Simulation summary

At the DFT (r2SCAN) level, the recoil ejection of H from the surface of amorphous SiO2 with 4.1 Si-CH3 per nm² (H recoil perpendicular to and away from the surface, outermost site, 1 H–C surface bond, cell area 1.45 nm², 0 K) (remark: a learned potential made the glass) shows a H–C bond length to the surface before the recoil of 1.09 Å, a Bader partial charge on the recoil hydrogen atom before it is kicked of 0.05 e and an average net atomic charge (Bader) per C atom bonded to it before the recoil is applied of -0.78 e.